Simulation summary

RPBE gives an isolated W adatom on Pt(111) under 3% biaxial tensile strain (remark: not checked against measurements; the adatom is metastable, as it's lower once it enters or rearranges the surface) an E_d (hopping, easiest direction) of 0.534 eV.

RPBE//rev-vdW-DF2 gives H abstraction, Mo((CH3)3CN)2(N(CH3)2)2(ads) → Mo((CH3)3CN)2(CH3NCH2)(N(CH3)2)(ads) + H(ads), on Mo(321) with 16.2 B atoms/nm² preadsorbed (1.67 nm² cell) (remark: the barrier may be far too high, as the path may not begin at the reactant's lowest pose; only an estimate, as no saddle converged) a transition-state level on the energy profile, with the gas-phase reactant as zero of 0.85 eV.